Simulation summary

Task: estimate the HSE06+D3(BJ) result for a two-dimensional structure of Nb<sub>2</sub>CSe<sub>2</sub> in P-3m1, No. 164 (1L) (remark: doubtful: it includes the strain energy of another functional's geometry).
Answer: formation energy -0.82 eV/atom

Q: What does hybrid DFT (HSE06) give for Ta<sub>4</sub>WMo in P4/mmm, No. 123 (remark: doubtful: it includes the strain energy of another functional's geometry)?
A: The formation energy is -0.13 eV/atom.

Q: What does DFT (r2SCAN) give for Sn<sub>6</sub>AsTe<sub>3</sub>S<sub>2</sub> in C2/m, No. 12?
A: The formation energy is -0.24 eV/atom.

Q: What does SCAN give for PbZnTe<sub>2</sub> in R3m, No. 160 (remark: doubtful: it includes the strain energy of another functional's geometry)?
A: The formation energy is -0.27 eV/atom.

Q: What does N12 give for a sheet of Ga6Te4SeS in Cm (1 layer) (remark: doubtful: it includes the strain energy of another functional's geometry)?
A: The formation energy is -0.42 eV/atom.

Q: What does SevenNet-l3i5+D3(BJ) (machine-learned potential) give for BaOsF<sub>6</sub> in R-3m, No. 166?
A: The formation energy is -2.63 eV/atom.

Task: estimate the DFT (r2SCAN) result for vacancy-ordered double perovskite Rb<sub>2</sub>HfCl<sub>6</sub> in Fm-3m, No. 225.
Answer: formation energy -2.30 eV/atom

Task: estimate the SevenNet-l3i5 (machine-learned potential) result for Cu<sub>6</sub>InO<sub>8</sub> in Fm-3m, No. 225.
Answer: formation energy -0.76 eV/atom

Q: What does PET-MAD-S 1.6+D3(BJ) (machine-learned potential) give for Sr2MgSb2 in Cmc21?
A: The formation energy is -1.15 eV/atom.

Q: What does PET-OMat-S (machine-learned potential) give for HfAuAl in P6<sub>3</sub>/mmc, No. 194?
A: The formation energy is -0.55 eV/atom.

Q: What does DFT (r2SCAN) give for La<sub>2</sub>TaNbO<sub>8</sub> in C2, No. 5?
A: The formation energy is -3.53 eV/atom.

Task: estimate the OFR2 result for Yb<sub>2</sub>Pd<sub>5</sub>Pt in I4/mmm, No. 139.
Answer: formation energy -0.77 eV/atom

Q: What does DFT (LDA) give for monoclinic LaY3LuP5 in Cm (remark: doubtful: it includes the strain energy of another functional's geometry)?
A: The formation energy is -1.61 eV/atom.

Q: What does SevenNet-0+D3(BJ) (machine-learned potential) give for KNaLiAu3P2 in R3m?
A: The formation energy is -0.41 eV/atom.

Q: What does DFT (r2SCAN) give for KInSe in Cmcm, No. 63?
A: The formation energy is -0.98 eV/atom.

Task: estimate the DFT (LDA) result for ZnCd<sub>5</sub>Se<sub>3</sub>Te<sub>2</sub>S in Pm, No. 6 (remark: doubtful: it includes the strain energy of another functional's geometry).
Answer: formation energy -0.49 eV/atom

Q: What does PET-OMat-S (machine-learned potential) give for Ni6Cu7Al in Amm2?
A: The formation energy is -0.04 eV/atom.

Task: estimate the DFT (PBEsol) result for ZrTiTa2Ge2 in Cmcm.
Answer: formation energy -0.59 eV/atom

Q: What does PET-OMat-S (machine-learned potential) give for SnPb<sub>5</sub>S<sub>3</sub>TeSe<sub>2</sub> in Cm, No. 8?
A: The formation energy is -0.49 eV/atom.

Q: What does DFT (PBEsol) give for Ni<sub>2</sub>InTe in Pbcm, No. 57?
A: The formation energy is -0.21 eV/atom.

Q: What does DFT (r2SCAN) give for Co<sub>6</sub>BSi<sub>2</sub> in P-62m, No. 189 (remark: doubtful)?
A: The formation energy is -0.25 eV/atom.

Q: What does DFT (r2SCAN) give for CaLa<sub>2</sub>YIn<sub>8</sub> in R3m, No. 160?
A: The formation energy is -0.54 eV/atom.

Q: What does hybrid DFT (HSE06) give for YNiSiN in P4/nmm, No. 129 (remark: doubtful: it includes the strain energy of another functional's geometry)?
A: The formation energy is -1.19 eV/atom.

Task: estimate the hybrid DFT (HSE06) result for Nb2Cu3Al in P63/mmc (remark: doubtful: it includes the strain energy of another functional's geometry).
Answer: formation energy -0.10 eV/atom